First-principles data

BaGe(IO3)6 in R3, no. 146 by r²SCAN → average Bader charge of Ba 1.73 e, average Bader charge of Ge 2.59 e, average Bader charge of I 2.71 e, average Bader charge of O -1.14 e
CaMgAsI in R-3m, no. 166 by r2SCAN+rVV10 → principal EFG component Vzz at the Ca site -0.113 ×10²¹ V/m², Ca quadrupolar asymmetry parameter ηQ 0.00, absolute value of eQV_zz/h at the calcium nucleus 0.111 MHz, highest NQR transition frequency for Ca 0.024 MHz, principal EFG component Vzz at the Mg site 0.165 ×10²¹ V/m², Mg quadrupolar asymmetry parameter ηQ 0.00
ZrNiAl2 in Pnma, no. 62 by r²SCAN → partial DOS of Zr 4d states at EF per eV and Zr atom 0.60, partial DOS of Ni 3d states at EF per eV and Ni atom 0.26, partial DOS of Al 3p states at EF per eV and Al atom 0.13
tetragonal lanthanum oxychloride by r²SCAN → n-type DOS effective mass 0.83 m_e, effective density of states in the conduction band at 300 K 1.9e+19 per cm³, energy difference between the first and second conduction bands 0.68 eV, effective mass (holes) 2.1 m_e, valence-band density-of-states effective mass 8.2 m_e, 300 K effective density of valence-band states NV 5.9e+20 per cm³
Y2MgGa2 in P4/mbm, no. 127 by r²SCAN → ρ × λ (worst axis) 28.1 ×10⁻¹⁶ Ω m²
SrMgP3O2N5 in P21/c by r2SCAN with spin–orbit coupling → spin-orbit-induced spin splitting in the valence band 0.00 meV, valence-band spin-splitting strength αv 0.00 eV Å, spin splitting of the conduction band 0.00 meV, k-linear conduction-band spin-splitting coefficient 0.00 eV Å
Ca2Rh3GaSi4 in P-4m2, no. 115 by r²SCAN → CIELAB lightness 77, a* (CIELAB colour) 9, CIE 1976 b* coordinate 10, CIELAB chroma C* 13
Y2Au6In in C2/m, no. 12 by r²SCAN → ħω_p 4.10 eV, RMS Fermi velocity 6.12 ×10⁵ m/s, product of resistivity and mean free path 19.6 ×10⁻¹⁶ Ω m², smallest intraband plasma frequency 3.22 eV, largest intraband plasma frequency 4.92 eV, ρ0λ along the best axis 13.9 ×10⁻¹⁶ Ω m²
WNi3Pt4 in I4/mmm, no. 139 by r²SCAN → ρ × λ (worst axis) 20.2 ×10⁻¹⁶ Ω m²
KNa2CeI6 in R3, no. 146 by r2SCAN+U → E(VB) − E(VB−1) in the spin channel of the valence-band maximum 0.58 eV, energy offset to the valence-band maximum of the other spin channel 0.57 eV
SiP2O7 in P63/m by r²SCAN → shear modulus 74.3 GPa, Young's modulus of elasticity 177 GPa, Poisson's ratio (μ) 0.19, ρ 2.89 g/cm³, bulk modulus of elasticity 85.0 GPa, universal anisotropy index A^U 1.1; vs experiment: SiP2O7 (AIII, monoclinic, P21/c): density 3.046 g/cm³ (single crystal, X-ray density, X-ray diffraction)
Ca2Ir2GaAl3 in Cm, no. 8 by r²SCAN → average Bader charge of Ca 1.39 e, average Bader charge of Ir -3.54 e, average Bader charge of Ga -0.05 e, average Bader charge of Al 1.45 e
La4O in Pm-3m, no. 221 by r2SCAN+rVV10 → interband contribution to ε2 at 3 eV 6.0, interband contribution to ε2 at 5 eV 2.9
Mg5Ga3 in Fmmm by r²SCAN → interband contribution to ε2 at 0.5 eV 93, interband contribution to ε2 at 0.75 eV 79, interband contribution to ε2 at 1 eV 42, interband contribution to ε2 at 1.25 eV 35, interband contribution to ε2 at 1.5 eV 33, interband contribution to ε2 at 2 eV 26
TaPtB in Cmcm, no. 63 by r²SCAN → volume per atom 12.6 A^3/atom
Ca2Pd4AlGe3 in P-4m2, no. 115 by r²SCAN → partial DOS of Ca 3d states at EF per eV and Ca atom 0.41, partial DOS of Pd 4d states at EF per eV and Pd atom 0.30, partial DOS of Al 3p states at EF per eV and Al atom 0.48, partial DOS of Ge 4s states at EF per eV and Ge atom 0.038, partial DOS of Ge 4p states at EF per eV and Ge atom 0.57